Simulation summary

Task: estimate the DFT-r2SCAN result for neutral antisite C on the S sublattice in LiCNS in Pnma, orthorhombic (32-atom supercell).
Answer: total spin moment m_s of the cell 2 Bohr magnetons and maximum spin magnetic moment on a single atom 0.493 Bohr magnetons

Q: What does HISS give for ordered In0.375Ga0.125Al0.5N in P3m1, trigonal?
A: The calculated largest energy gap near the Fermi level is 1.965 eV and the calculated occupied-unoccupied gap is 1.965 eV.

Task: estimate the DFT-HSE06 result for the Pd2Au4In3 (001) surface in C2/c, monoclinic (10.2 Å thick film).
Answer: WF 4.59 eV

Q: What does HSE12 give for Zr2Pt2Ga in C2/c, monoclinic?
A: The N(E) within ~0.2 eV of E_F is 0.586 states/eV per atom.

Q: What does DFT-HSE06 give for Mn2ReCdGe2 in Cccm, orthorhombic?
A: The formation energy per atom is 0.16 eV atom⁻¹.

Task: estimate the DFT-HSE06 result for the tetragonal GeP (110) surface (5.0 Å thick film) (remark: doubtful).
Answer: N(E) within ~0.2 eV of E_F 0.345 states/eV per atom

Q: What does HSE03 give for the Zr4SnC2Se (11-20) surface in P-6m2, hexagonal (6.8 Å thick film)?
A: The N(E) within ~0.2 eV of E_F is 0.500 states/eV per atom.

Task: estimate the DFT-r2SCAN result for substitutional Cd on the Ga site in Ti4GaSiC2 in P-6m2, hexagonal (sublattice concentration 1/4).
Answer: substitution energy 1.16 eV

Q: What does MS-B86bl give for substitutional Pb on the Mn site in MnFe2Si in Fm-3m, cubic (sublattice concentration 1/8) (remark: doubtful: it includes the strain energy of another functional's geometry)?
A: The substitution energy is 3.80 eV.

Task: estimate the DD-r²SCANH result for Cl substituting for N in SiC2N4 in Pn-3m (1 in 16).
Answer: calculated largest energy gap near the Fermi level 7.176 eV and calculated occupied-unoccupied gap 7.176 eV

Task: estimate the r²SCAN+SOC result for a neutral B vacancy (site 2 of 4) in GaB4P4Sb in Imm2 (50-atom cell, from the pure elements) (remark: doubtful: it includes the strain energy of another functional's geometry).
Answer: ΔE_f 0.92 eV

Q: What does DFT (LDA) give for the Sc6Sn2N (111) surface in Fm-3m, cubic (20.5 Å thick film)?
A: The WF is 4.03 eV.